GaAl2SbAs2 (I-4m2), at 6 GPa
functional: LDA
calculated direct band gap: 1.163 eV

Ti₂ReMoS₈ (P3m1, no. 156), [11-20], [1-100] shear strain component = +2.25%
functional: PBE+D3(BJ)
average nearest-neighbor distance: 2.398 Å
shortest Mo–X distance (X in the first shell): 2.407 Å
distance from Mo to its farthest first-shell neighbor: 2.432 Å